Computed values

InIrY₂(110) surface [P4/mmm, No. 123] (7.3 Å film) was studied in DFT-PBEsol, where its near-Fermi-level density of states (DOS, window half-width ≈ 0.2 eV) equals 0.795 states/eV per atom.
Within DFT-HSE06, SnTa₈ [I4/mmm, No. 139] (remark: doubtful: it includes the strain energy of another functional's geometry) is found to have an enthalpy of formation of -0.05 eV/atom.
GeTiO₄ [Pmmm, No. 47] was studied in optB86b-vdW+U, where its calculated band gap equals 1.77 eV.
chalcopyrite ZnGeSb₂ was studied in DFT-HSE06, where its calculated band gap equals 0.53 eV.
The (110) surface of In2PSb [Amm2] (6.4 Å film) was studied in DFT (LDA), where its electron work function equals 4.42 eV.
Zn₃Ca₂Ge(110) surface [Pmc2₁, No. 26] (7.6 Å film) was studied in DFT-r2SCAN (remark: doubtful: it includes the strain energy of another functional's geometry), where its surface energy per unit area equals 1.18 J/m2.
Within DFT-PBEsol, a film with its surfaces parallel to the (110) planes of AlCuPtMn (about 11 Å thick, with Cd for the outermost Al) is found to have a near-Fermi-level density of states (DOS, window half-width ≈ 0.2 eV) of 0.492 states/eV per atom, a spin polarization near the Fermi level of -11.94 % and a maximum local spin moment of 3.825 μ_B.
NiTaGe(010) surface [Pnma, No. 62] (3.7 Å film) was studied in DFT-r2SCAN, where its average nearest-neighbor distance equals 2.448 angstrom, its distance between the top and bottom atomic planes of the slab equals 2.566 angstrom and its minimum distance between any two atoms equals 2.428 angstrom.